| compound | symmetry | case | method | remark | result |
|---|---|---|---|---|---|
| alpha-Al2O3 | R-3c | W-for-Al substitution, spin state with total moment 0 μB for defect charge -3 and 1 μB for defect charge -4 | DD-r2SCAN | one charge is never the lowest (negative U); a lower electronic state was found; an unsure charge correction; one vibration describes it poorly; a lower state was found; such values missed their lab check | Huang-Rhys parameter for charge state -3, from the relaxed geometry of charge state -4 40; 1D effective phonon energy ħΩ, charge -3, -3/-4 CCD 42 meV; 1D effective phonon energy ħΩ, charge -4, -3/-4 CCD 47 meV |
| SiI2 adsorbed on the Si-terminated HfSi(210) surface (b < c < a) | - | - | rev-vdW-DF2 | - | ΔE_ZPE,ads 0.02 eV; net charge of the adsorbed species by Bader analysis -0.66 e; adsorption-induced work function change at a coverage of one adsorbate per 1.07 nm² 0.22 eV; upper end of the adsorbate's harmonic vibrational spectrum 277 cm⁻¹ |
| Si30B8O72 glass (a borosilicate with cation ratio B:Si = 4:15) | - | one N2 molecule, lowest-energy interstitial site of one cell, centre 3.52 Å from the nearest pristine host atom, shortest contact with the host N···O 3.24 Å | r2SCAN on r2SCAN+rVV10 geometries | not checked against measurements; the glass is a bond-switching model | E_sol (vs. free gas, < 0 if bound) -0.11 eV |
| bixbyite Y2O3 | - | Al-for-Y substitution, Y site in a shell of 6 O, mean radius 2.28 Å, charge states +2 and +1 with net moments of 2 μB and 1 μB respectively | HISS | the host also self-traps holes; such values missed their lab check | vertical valence-band-to-defect transition energy, initial charge +2 2.58 eV |
| amorphous In-Ga-Zn-O (In:Ga:Zn = 1:3:6) | - | Ga atom (bonded to 4 O; 3.97 Å from the defect) at an O vacancy (charge 0; the missing O was bonded to 1 Ga and 3 Zn; nearest metals Ga at 1.6 Å, Zn at 1.6 Å, Zn at 2.1 Å, Zn at 2.4 Å and Ga at 3.4 Å) | r2SCAN | not checked against measurements; a learned potential made the glass; with the core hole its sign may differ | initial-state Ga 1s core-level binding energy shift relative to the Ga average in the defect-free film 0.01 eV; initial-state gallium 1s core-electron binding energy minus that of the same atom without the defect -0.01 eV |
| O interstitial near the m-HfO2(001)/a-SiO2 interface | - | 0.1 Å inside a-SiO2 from interface 2, Si coordination number 2 (q = 0) and 2 (q = -2) | HSE06 | one site in one model; the defect moves or rebonds away from this site | net spin moment of the cell at charge 0 0.00 Bohr magnetons; d(O–Si), shortest bond of the O atom, q = 0 1.597 angstrom; Q(O) from IAO analysis, charge state 0 -0.90 e |
| gaseous Sc(iPr)Cl2 | - | name: dichloro(isopropyl)scandium | r2SCAN-D4//ωB97X-D3(BJ) | not checked against measurements | vertical ionization energy 8.49 eV; adiabatic IE with rearrangement upon ionization 7.71 eV; vertical electron affinity EA_v 0.76 eV; adiabatic EA with rearrangement of the anion 1.15 eV; vertical detachment energy of the rearranged negative ion 1.57 eV |
| Si-Ge bond breaking by HF2⁻(aq) in SiGe modeled as a Si(OH)3-Ge(SiH3)3 cluster | - | extra explicit waters: 3, etchant: 1 M, mechanism: associative | ωB97M-V/SMD//B3LYP-D4 | this method missed its lab check; the change with temperature is unreliable; ωB97M-V's barriers for Ge and SiGe are far above those from measured etch rates | Gibbs energy of activation at 80 °C taken as the largest increase from the reactants or any preceding minimum 59.2 kJ/mol; lg(k/s⁻¹) per bond from Eyring theory at 80 °C and c(etchant) = 1 mol/L 4.1 |
| bare Nb(110) | - | ordered monolayer of the carboxylic acid C11H5F17O2 (R-COOH → RCOO* + ½ H2, R = 1H,1H,2H,2H-perfluorodecyl), 3.72 molecules per nm², 2 per cell | optB88-vdW on rev-vdW-DF2 geometries | not checked against measurements; a carboxylate has bent over, and binds through its carbon too | per-molecule reaction energy ΔE_r (from the uncoated surface and gaseous reactant, ΔE_r < 0 favorable) -4.33 eV |
| (V_O + 2H) defect near the interface of Al2O3 with the GaN(0001) substrate | - | 2.7 Å into amorphous Al2O3 from interface 1 (Ga face, (0001), of GaN) | HSE06 | one site in one model; a metastable level; this method missed its lab check | thermodynamic charge-state transition energy (+1/0) from the valence band top of GaN 0.59 eV |
| amorphous In-Ga-O with In:Ga = 1:5 | - | O atom (of a hydroxyl; neighbours Ga at 1.87 Å (which has 5 O), In at 2.19 Å (5 O); H at 0.978 Å; 0.98 Å from the defect) at interstitial H (charge +1; as a hydroxyl; nearest metals Ga at 2.4 Å, Ga at 2.5 Å, In at 2.7 Å, Ga at 2.8 Å and Ga at 3.0 Å), broadened by 1 eV, energy scale aligned to the experimental peak of ZnO | LAK with a full core hole on r2SCAN geometries | such values missed their lab check; a learned potential made the glass | leading-edge position of the O K-edge XAS at σ_abs = 0.25 Mb 534.10 eV; absorption-weighted mean photon energy ⟨E⟩ at the O K edge from 528 to 548 eV 539.34 eV; energy position of peak 1 of 2 in the O K-edge X-ray absorption near-edge structure 536.5 eV; energy of the 2nd of 2 peaks in the O K-edge XANES 539.5 eV |
| [Hf(OH)2(H2O)6]²⁺ + C2H5NO2 = [Hf(C2H4NO2)(OH)(H2O)4]²⁺ + 3 H2O (aqueous) | - | ligand, in any protonation state: acetohydroxamate | r2SCAN-D4/SMD//B3LYP-D4 with 12 explicit outer waters | not checked against measurements, and ωB97M-V/SMD's mean absolute error on binding constants is 2.5 log units | log K_eq at 25 °C 8.8 |
| HfO2/SiO2 on strained Si0.75Ge0.25(001) lattice-matched in plane to Si | - | O atom (bonded to 2 Si at 1.65 to 1.67 Å with an angle of 138°; 2.4 Å from the defect's centre; 0.1 Å into the Si0.75Ge0.25 from the Si0.75Ge0.25/SiO2 interface at the channel's upper face) at a Si dangling bond (backed by one Ge, one O and one Si) with added Br (charge 0; 0.2 Å into the Si0.75Ge0.25 from the Si0.75Ge0.25/SiO2 interface at the channel's upper face) in a stack | HSE06 | one small model of the interface; the alloy is an ordered stand-in | IAO-derived net atomic charge q(O) in the ground state -0.88 e |
| InAl3As4 | P-43m | Pd on In's site, an ordered alloy | DD-RSH-CAM | less sure for a partly filled d or f shell | (0/+) level relative to the valence band maximum 0.34 eV; (0/+) level's depth below the conduction band minimum 1.91 eV; (−/0) level relative to the valence band maximum 0.87 eV; (−/0) level's depth below the conduction band minimum 1.38 eV; (2−/−) level relative to the valence band maximum 1.62 eV; (2−/−) level's depth below the conduction band minimum 0.63 eV |
| amorphous In-Zn oxide (In:Zn = 1:5) | - | Zn atom (bonded to 4 O; 3.48 Å from the defect) at an O vacancy (charge +2; the missing O was bonded to 1 In and 3 Zn; nearest metals Zn at 2.2 Å, In at 2.3 Å, Zn at 2.3 Å, Zn at 2.5 Å and Zn at 3.3 Å) | HSE06 on r2SCAN geometries | such values missed their lab check; a learned potential made the glass; the sign means little, as η is near 1 | C_Q(⁶⁷Zn) 11.3 MHz |
| gas-phase ion-pair formation e⁻ + GeH3(hmds) → GeH2(hmds)⁺ + H⁻ + e⁻ | - | hmds: bis(trimethylsilyl)amido | B2GP-PLYP-D3(BJ)//ωB97X-D3(BJ) | not checked against measurements | 0 K thermochemical threshold energy 9.06 eV |
| amorphous SiO2 with an areal fluorine density of 4.1 atoms/nm² | - | etch step (*O)2SiF2 + HF(g) + H2O(g) → (*O)SiF3 + *OH + H2O(g) (HF breaking the Si-O back bond, with H2O as the proton's relay), Si site with initial bond lengths Si-F 1.56, 1.58 Å and Si-O 1.60, 1.61 Å, breaking the 1.61 Å bond, 1.45 nm² cell | RPBE//r2SCAN+rVV10 | r2SCAN+rVV10 missed its lab check on barriers; one patch of a glass that a learned potential made; one site of one small amorphous model; the surface is metastable, as it has a lower form | energy barrier from the adsorbed reactants to the transition state 0.35 eV; E(TS) − E(separated reactants) 0.33 eV; reverse barrier from the adsorbed products 0.62 eV |
| N-terminated ε-TaN(10-11) with one Ta atom 0.9 Å below the surface replaced by Rh | - | - | RPBE on rescaled rev-vdW-DF2 geometries | the same calculation in rev-vdW-DF2 missed its lab check on pure metals; a host atom moved far off its site | Rh_Ta defect formation energy with chemical potentials from solid Rh and solid Ta 1.69 eV; E_seg (vs. equivalent site 3.3 Å deep, negative when this site is preferred) -1.23 eV |
| zinc-blende InP | F-43m | P on In's site next to a vacancy of In, charge 0, spin 1/2, about Cs symmetry, nucleus: In with 4 P at 2.55 to 2.57 Å, 2.55 Å from the atom with the most spin | HSE06 | a lower, rearranged state exists; the isotropic part lacks core polarization | ¹¹⁵In isotropic hyperfine constant -100 MHz; ¹¹⁵In anisotropic HF coupling A_aniso (A∥ = A_iso + 2A_aniso) -1.62 MHz |
| rutile TiO2, clean (110) surface | - | ordered monolayer of the alcohol C4H10O (R-OH → RO* + H*, R = butyl, H* on a surface anion), molecules packed at 3.49 per nm², 2 to a cell | optB88-vdW on rev-vdW-DF2 geometries | not checked against measurements; sensitive to the slab's thickness; protons moved, so the layer isn't quite the equation's product | per-molecule reaction energy ΔE_r (from the uncoated surface and gaseous reactant, ΔE_r < 0 favorable) -1.73 eV |
| gas-phase dissociation Pd(OH)(Me-amd) → Pd(Me-amd) + OH | - | Me-amd: N,N'-dimethylacetamidinato | PBE0-D3(BJ)//ωB97X-D3(BJ) | not checked against measurements | BDE at 0 K 2.91 eV |
| (0001)-oriented AlN with three-quarters of a monolayer of fluorine atoms, referenced to the topmost aluminum layer | - | C atom (bonded to 3 H and C) of intact adsorbed acetic acid, at a coverage of 1.00/nm² | HSE06 ΔSCF on r2SCAN+rVV10 geometries | its lab check passed, but had no case like this; the slab has an unscreened polarization field; the slab's own field lowers the top's lines by roughly 0.55 eV against the substrate's; a bond of the surface opens | C 1s BE (vs. E_vac of the adsorbate-free surface, one-point calibration to experiment) 292.19 eV |
| free film of body-centred tetragonal (P42/mnm) ZnO | - | bare, from bulk and surface energies alone | LDA on r2SCAN+rVV10 geometries | the same calculation in r2SCAN+rVV10 missed its lab check; rough under about 2 nm | thickness below which it is more stable than the wurtzite (P63mc) phase (at that phase's density) 1.4 nm |
| pristine copper (111) substrate | - | C atom (bonded to 3 H and Al) of intact adsorbed AlMe, at a coverage of 1.14/nm² | r2SCAN ΔSCF on r2SCAN+rVV10 geometries | not checked against measurements; the hole is probably overscreened in this small cell | core-level C 1s binding-energy shift (relative to C bonded to 3 H and Al in gaseous AlMe, after adding the adsorbate-free surface's work function) -0.84 eV; final-state (screening) part of the C 1s shift (relative to C bonded to 3 H and Al in gaseous AlMe, after adding the adsorbate-free surface's work function) -1.92 eV |